compound & system & method & remark & molecular adsorption energy (negative if bound) [eV] \\
\hline
amorphous SiO$_2$ with 4.1 OH/nm² & bis(ethylbenzene)molybdenum adsorbed on a full inhibitor layer of (dimethylamino)trimethylsilane (bound by SiMe3(NMe2) + H* → SiC3H9* + C2H7N; 2.8 per nm²), 1.45 nm² of surface per supercell & rev-vdW-DF2//r2SCAN+rVV10 & not checked against measurements; one patch of a glass that a learned potential made; the slab has a lower form & -0.61 \\